Computed values

m-hafnium oxide, F–vacancy complex (F_O–V_O), charge 0, spin 1/2, on the O site with 4 Hf at a mean 2.20 Å and the O site with 3 Hf at a mean 2.08 Å, about C1 symmetry, nucleus: Hf with 7 O at 2.04 to 2.26 Å, 5.75 Å from the atom with the most spin / HSE06 (remark: hardly checked against measurements for such a metal; the orbital term is left out, and may be large; the isotropic part lacks core polarization) / smallest-magnitude principal value of the ¹⁷⁷Hf hyperfine tensor: 16.9 MHz / hafnium-177 hyperfine interaction tensor eigenvalue with the middle absolute value: 17.9 MHz / hafnium-177 hyperfine interaction tensor eigenvalue farthest from zero: 18.4 MHz
zircon-type hafnium silicate, vacancy–vacancy complex (V_O–V_Si), charge -1, spin 1/2, about C1 symmetry, nucleus: Hf with 8 O at 1.92 to 2.37 Å, 4.48 Å from the atom with the most spin / HSE06 (remark: this charge is never the stable one; the isotropic part lacks core polarization) / smallest-magnitude principal value of the ¹⁷⁷Hf hyperfine tensor: 4.92 MHz / hafnium-177 hyperfine interaction tensor eigenvalue with the middle absolute value: 5.03 MHz / hafnium-177 hyperfine interaction tensor eigenvalue farthest from zero: 6.95 MHz
HZO (Pc, no. 7), Zr vacancy (V_Zr), polar orthorhombic phase, Hf and Zr in alternate (001) planes, charge -3, spin 1/2, about C1 symmetry, nucleus: Hf with 7 O at 2.01 to 2.31 Å, 4.17 Å from the atom with the most spin / HSE06 (remark: this charge is never the stable one; the isotropic part lacks core polarization) / smallest-magnitude principal value of the ¹⁷⁷Hf hyperfine tensor: 14.5 MHz / hafnium-177 hyperfine interaction tensor eigenvalue with the middle absolute value: 14.7 MHz / hafnium-177 hyperfine interaction tensor eigenvalue farthest from zero: 23.7 MHz